Simulation summary

[DFT-r2SCAN] BaLaPd10 (space group Pmmm): mean Bader basin volume (Ba) = 23.6 Å³, mean Bader basin volume (La) = 20.9 Å³, mean Bader basin volume (Pd) = 18.2 Å³
[r2SCAN+rVV10] VTe3 (space group P21/m): mean Bader basin volume (V) = 11.8 Å³, mean Bader basin volume (Te) = 33.3 Å³
[r2SCAN+U] K2TlFeF6 (space group P21/c): mean Bader basin volume (K) = 19.7 Å³, mean Bader basin volume (Tl) = 29.2 Å³, mean Bader basin volume (Fe) = 7.3 Å³, mean Bader basin volume (F) = 16.2 Å³
[DFT-r2SCAN] Sc4TiSb5 (space group I4/mmm): mean Bader basin volume (Sc) = 12.1 Å³, mean Bader basin volume (Ti) = 12.9 Å³, mean Bader basin volume (Sb) = 37.1 Å³
[r2SCAN+U] Mn2O(PO4) (space group C2/c): mean Bader basin volume (Mn) = 9.5 Å³, mean Bader basin volume (P) = 2.7 Å³, mean Bader basin volume (O) = 13.7 Å³
[DFT-r2SCAN] La3Y3Au4 (space group Amm2): mean Bader basin volume (La) = 24.4 Å³, mean Bader basin volume (Y) = 22.5 Å³, mean Bader basin volume (Au) = 33.6 Å³
[DFT-r2SCAN] CaIrGa3Al (space group Pmma): mean Bader basin volume (Ca) = 13.9 Å³, mean Bader basin volume (Ir) = 26.3 Å³, mean Bader basin volume (Ga) = 19.1 Å³, mean Bader basin volume (Al) = 12.8 Å³
[DFT-r2SCAN] CaCu2Al2 (space group I4/mmm): mean Bader basin volume (Ca) = 14.2 Å³, mean Bader basin volume (Cu) = 23.1 Å³, mean Bader basin volume (Al) = 15.4 Å³
[DFT-r2SCAN] YCo2Al3 (space group P6/mmm): mean Bader basin volume (Y) = 15.2 Å³, mean Bader basin volume (Co) = 23.4 Å³, mean Bader basin volume (Al) = 10.7 Å³
[DFT-r2SCAN] ScTa2Pt9 (space group P4/mmm): mean Bader basin volume (Sc) = 9.3 Å³, mean Bader basin volume (Ta) = 11.8 Å³, mean Bader basin volume (Pt) = 17.3 Å³
[DFT-r2SCAN] Ba2LaRh4Sb3 (space group P-4m2): mean Bader basin volume (Ba) = 25.6 Å³, mean Bader basin volume (La) = 21.4 Å³, mean Bader basin volume (Rh) = 23.1 Å³, mean Bader basin volume (Sb) = 25.5 Å³
[r2SCAN+rVV10] Rb2CeYSe4 (space group P2/m): mean Bader basin volume (Rb) = 28.6 Å³, mean Bader basin volume (Ce) = 21.3 Å³, mean Bader basin volume (Y) = 15.7 Å³, mean Bader basin volume (Se) = 39.5 Å³
[r2SCAN+rVV10] C8H10CdClN5O2S2 (space group P21): mean Bader basin volume (Cl) = 31.4 Å³
[DFT-r2SCAN] AgGa7 (space group Fm-3m): mean Bader basin volume (Ag) = 18.7 Å³, mean Bader basin volume (Ga) = 17.4 Å³
[DFT-r2SCAN] KGe2N3 (space group Cmc21): mean Bader basin volume (K) = 16.3 Å³, mean Bader basin volume (Ge) = 8.8 Å³, mean Bader basin volume (N) = 14.8 Å³
[r2SCAN+U] NaMoF4 (space group P21/c): mean Bader basin volume (Na) = 8.4 Å³, mean Bader basin volume (Mo) = 13.0 Å³, mean Bader basin volume (F) = 15.6 Å³
[DFT-r2SCAN] Hf2AuGa3 (space group Cm): mean Bader basin volume (Hf) = 15.4 Å³, mean Bader basin volume (Au) = 23.1 Å³, mean Bader basin volume (Ga) = 17.0 Å³
[DFT-r2SCAN] VGa12Al6 (space group R-3): mean Bader basin volume (V) = 12.7 Å³, mean Bader basin volume (Ga) = 19.7 Å³, mean Bader basin volume (Al) = 13.9 Å³
[DFT-r2SCAN] Ce6Pt11In14 (space group C2/m): mean Bader basin volume (Ce) = 21.1 Å³, mean Bader basin volume (Pt) = 25.0 Å³, mean Bader basin volume (In) = 19.4 Å³
[r2SCAN+rVV10] LiInHfBr6 (space group P-31c): mean Bader basin volume (Li) = 3.8 Å³, mean Bader basin volume (In) = 30.4 Å³, mean Bader basin volume (Hf) = 12.6 Å³, mean Bader basin volume (Br) = 38.7 Å³
[DFT-r2SCAN] Sc2Co (space group I4/mcm): mean Bader basin volume (Sc) = 14.2 Å³, mean Bader basin volume (Co) = 27.8 Å³
[DFT-r2SCAN] Ru3B (space group Cmcm): mean Bader basin volume (Ru) = 13.4 Å³, mean Bader basin volume (B) = 6.4 Å³
[DFT-r2SCAN] Pd2Au3Zn (space group P-1): mean Bader basin volume (Pd) = 15.8 Å³, mean Bader basin volume (Au) = 17.7 Å³, mean Bader basin volume (Zn) = 11.3 Å³
[DFT-r2SCAN] MgRh6Ge4 (space group P-6m2): mean Bader basin volume (Mg) = 6.6 Å³, mean Bader basin volume (Rh) = 17.4 Å³, mean Bader basin volume (Ge) = 13.7 Å³